crystal & system & method & remark & initial-state In 1s binding-energy shift (relative to its element's mean in the defect-free film) [eV] & initial-state In 1s binding-energy shift (relative to the same atom without the defect) [eV] \\
\hline
low-density amorphous InGaZnO4 (5.24 g/cm³) & In atom (with a share of the trapped electrons; neighbours O at 2.09, 2.18, 2.19 and 2.19 Å; nearest metal In at 2.86 Å; 2.59 Å from the defect) at interstitial H (charge -1; as a hydroxyl; nearest metals In at 2.6 Å, Zn at 2.6 Å, Ga at 3.0 Å, Ga at 3.0 Å and Ga at 3.1 Å) & DFT (r2SCAN) & not checked against measurements; a learned potential made the glass; metals trap two of the electrons, and in HSE06 such forms are almost never as stable as charge +1; without the cell's charged background, about 0.2 eV higher per unit of positive charge; with the core hole its sign may differ & 0.09 & 0.33 \\